Computed values

- reaction NbI5(g) + 2 SiHCl3(g) + 9/2 H2(g) → NbSi2(s) + 6 HCl(g) + 5 HI(g): CCSD(T) with measured sublimation enthalpies and rev-vdW-DF2's formation energy of the solid heat of reaction at 298 K (ΔH) 5.04 eV
- initially bare a-Al$_2$O$_3$ after replacement of 7.2 O/nm² with Cl (2 Cl per O replaced), surface unit cell of 1.11 nm²: r2SCAN+rVV10 (remark: a rebuilt layer, which a real surface needn't reach; one patch of a glass that a learned potential made) average Bader charge on added Cl atoms coordinated to 2 Al -0.83 e, mean Cl-Al bond length for added Cl bonded to 2 Al 2.322 angstrom
- Co native oxide surface model: wurtzite CoO(0001), 5.7 OH/nm², all bridging, MoO2Cl2 adsorbed, 1.40 nm² surface unit cell: transition-state theory on rev-vdW-DF2//r2SCAN+rVV10 (remark: not checked against measurements; includes a rearrangement of the surface; this method nearly closes the oxide's gap) Arrhenius activation energy of molecular desorption at 250 °C 2.53 eV, lg(k$_{des}$/s⁻¹), molecular desorption, T = 150 °C -12.5, lg(k$_{des}$/s⁻¹), molecular desorption, T = 250 °C -6.7, lg(k$_{des}$/s⁻¹), molecular desorption, T = 350 °C -2.8, lg(k$_{des}$/s⁻¹), molecular desorption, T = 450 °C 0.0
- a free-standing (100) film of 6 cation layers cut from monoclinic (P21/c) ZrO2, with 1 × (O replaced by 2 Cl) on each face per 28 Å² cell: r2SCAN+rVV10 (remark: not checked against measurements) separation of cation layers 1 and 2 (layer 1 outermost, mean of the two faces) 2.292 angstrom, separation of cation layers 2 and 3 (layer 1 outermost, mean of the two faces) 2.805 angstrom, separation of cation layers 3 and 4 (layer 1 outermost, mean of the two faces) 2.267 angstrom
- gaseous dimethoxydimethylsilane (SiMe2(OMe)2), O atom (bonded to C and Si; one of 2 alike), isolated-molecule calculation: RPBE ΔSCF on r2SCAN+rVV10 geometries O 1s BE (vs. E$_{vac}$, one-point calibration to experiment) 537.60 eV, O 1s binding energy shift relative to O bonded to 2 H in gas-phase H$_2$O -2.30 eV
- the reaction WHOCl3* + H* → WOCl3* + H2* on W(110): rev-vdW-DF2 (remark: this method missed its lab check; the barrier may be far too high, as the path may not begin at the reactant's lowest pose; only an estimate, as no saddle converged) ΔE‡ from the separately adsorbed reactants 0.82 eV
- a-In-Zn-O (cation ratio In:Zn = 1:1), O atom (bonded to 3 In and 1 Zn; 2.92 Å from the defect) at an O vacancy holding one H (charge +1; as H on metal; the missing O was bonded to 3 In and 1 Zn; nearest metals Zn at 2.0 Å, In at 2.2 Å, In at 2.2 Å, In at 2.7 Å and Zn at 3.3 Å): r²SCAN (remark: not checked against measurements; a learned potential made the glass; without the cell's charged background, about 0.2 eV higher per unit of positive charge; with the core hole its sign may differ) initial-state chemical shift of the O 1s binding energy from its mean in the defect-free film 0.30 eV, ΔE$_B$(O 1s, initial state) with respect to the same site in the defect-free cell 0.31 eV
- (001) facet of SnF$_4$, ligand transfer F* + SiCl4 → Cl* + SiFCl3, which hands Cl to a top Sn atom (originally bonded to 6 F), surface unit cell of 1.65 nm²: transition-state theory on r2SCAN+rVV10 (remark: this method missed its lab check on barriers) log10 of the rate per empty site in s⁻¹ for gas-phase reactant at 1 Torr crossing the barrier at 150 °C -7.9, log10 of the rate per empty site in s⁻¹ for gas-phase reactant at 1 Torr crossing the barrier at 250 °C -6.3, log10 of the rate per empty site in s⁻¹ for gas-phase reactant at 1 Torr crossing the barrier at 350 °C -5.2, log10 k (k in s⁻¹) at 150 °C, starting from the adsorbed state -0.3, log10 k (k in s⁻¹) at 250 °C, starting from the adsorbed state 2.0, log10 k (k in s⁻¹) at 350 °C, starting from the adsorbed state 3.5